Computed values

Ta2NbW3 (P4/mmm) by r²SCAN → average DOS within approximately ±0.4 eV of the Fermi level 0.730 states/eV per atom, Γ-point frequency of the computational cell's topmost phonon branch 245.8 cm⁻¹
MgZn$_{2}$HgTe$_{4}$ (Pm, No. 6) by vdW-DF2 → effective mass of electrons 0.06 m₀
ordered Ga$_{0.5}$Al$_{0.5}$As (P3m1, No. 156), +1.5% biaxial strain parallel to (0001) by DD-RSH-CAM → calculated E$_{g}$^dir 1.367 eV
CsBaCO3F (P-6m2) by SevenNet-l3i5 (machine-learned potential) (remark: without LO-TO splitting) → highest phonon wavenumber at q = 0 (without LO–TO splitting) 1374 cm⁻¹
Sc$_{3}$C$_{2}$ (P$\bar{3}$m1, No. 164), at a pressure of 5 GPa by r²SCAN → ΔV/V$_{0}$ -6.327 %
AlBN$_{2}$ (Pmn2$_{1}$, No. 31), at a pressure of 12 GPa by r²SCAN → a-axis length 2.785 Å, unit cell dimension b 4.977 Å, lattice parameter c 4.433 Å, D$_{calc}$ 3.556 g/cc, mean NN distance 1.618 Å, shortest N–X distance (X in the first shell) 1.533 Å
ScZrZn6 (P-6m2) by OFR2 → average DOS within approximately ±0.2 eV of the Fermi level 0.399 states/eV per atom
Ge$_{3}$Se$_{4}$O$_{2}$ (P1, No. 1), +2.4% biaxial strain parallel to (010) by HSE06 → calculated E$_{g}$^dir 2.320 eV